When an O atom (bonded to 2 In and 1 Ga; 3.64 Å from the defect) at interstitial H (charge -1; as H on metal; nearest metals In at 1.7 Å, Ga at 1.9 Å, Ga at 2.9 Å, In at 3.4 Å and In at 3.5 Å) in amorphous-phase InGaZnO4 is calculated with HSE06 on r2SCAN geometries (remark: such values missed their lab check; a learned potential made the glass; usually not the lowest form at this charge; the sign means little, as η is near 1), the NQCC C_Q for ¹⁷O is 4.48 MHz.